Simulation summary

## C₂H₄/fluorinated m-ZrO₂(1̄11) (18.0 F nm⁻²), coverage 0.75 per nm², intact
r2SCAN+rVV10 results
remark: the surface is metastable, as it has a lower form
surface distortion energy: 0.13 eV
distortion energy of the adsorbate, E_dist,ads: 0.00 eV
interaction energy of adsorbate and substrate frozen in their adsorbed geometries: -0.61 eV
adsorption energy contribution from nonlocal vdW correlation: -0.23 eV
zero-point energy change upon adsorption (ΔZPE): 0.07 eV
highest-frequency harmonic mode of the adsorbate: 3235 cm-1

## CF precursor or reactant on an unpassivated cubic TaN (100) surface, distorted, coverage 0.65 per nm², intact
r2SCAN+rVV10 results
remark: distant slab atoms move, so it may depend on the cell's size; the thin slab distorts; the surface is metastable, as it has a lower form; at best metastable, as a reacted form is lower in r2SCAN+rVV10
surface distortion energy: 0.54 eV
distortion energy of the adsorbate, E_dist,ads: 0.27 eV
interaction energy of adsorbate and substrate frozen in their adsorbed geometries: -4.84 eV
adsorption energy contribution from nonlocal vdW correlation: -0.18 eV
zero-point energy change upon adsorption (ΔZPE): 0.10 eV
highest-frequency harmonic mode of the adsorbate: 992 cm-1